Calculated properties

4H-SiC in P63mc, Pd_C, on the 2b site with 4 Si neighbours at a mean 1.88 Å by HSE06 → Pd–Si nearest-neighbour bond length for charge +1 2.25 angstrom, off-centre displacement of the Pd atom at charge +1 0.43 angstrom, Pd–Si nearest-neighbour bond length for charge 0 2.25 angstrom, off-centre displacement of the Pd atom at charge 0 0.50 angstrom, Pd–Si nearest-neighbour bond length for charge -1 2.25 angstrom, off-centre displacement of the Pd atom at charge -1 0.47 angstrom